Computed values

Task: estimate the r2SCAN meta-GGA result for Hf on Si's site next to a vacancy of N in β-Si3N4 (P63/m) (on the N site with 3 Si neighbours at a mean 1.73 Å, net spin 0 μB at charge -1 and 1 μB at charge -2, in a metastable form at charge -2) (remark: such barriers missed their lab check, and real ones can be far lower).
Answer: classical electron capture barrier at charge -1 from the configuration coordinate diagram 0.00 eV and Marcus barrier for conduction-band electron capture by the -1 charge state 0.00 eV

Q: What does DFT (PBEsol) give for a single Nb adatom on Cu(111) (remark: the same calculation in r2SCAN+rVV10 missed its lab check on metal adatoms)?
A: The E<sub>ad</sub>, free-atom reference (negative for exothermic adsorption) is -3.953 eV.

Task: estimate the LAK on r2SCAN geometries result for a Ga atom (bonded to 5 O at 1.84 to 2.08 Å) in amorphous In-Ga oxide (In:Ga = 2:1) (defect-free, quenched sample 6) (remark: such values missed their lab check; a learned potential made the glass).
Answer: C_Q (e²qQ/h) of ⁷¹Ga 10.4 MHz

Q: What does optB88-vdW//rev-vdW-DF2 give for CH<sub>3</sub>CH<sub>2</sub>I(ads) → C<sub>2</sub>H<sub>5</sub>(ads) + I(ads) on Ru(0001) with 1.3 nm⁻² of preadsorbed 2,4-dimethylpentadienyl (1.59 nm² cell, dmpd: 2,4-dimethylpentadienyl) (remark: not checked against measurements)?
A: The ΔE<sub>rxn</sub> (species adsorbed separately) is -1.46 eV.